Calculated properties

compound; space group; theory; magnetic moment per atom [μB per atom]
Ir₃LuB₂; P6/mmm; DFT (r2SCAN); 0.00
TiGeSi; Cmcm; DFT (r2SCAN); 0.00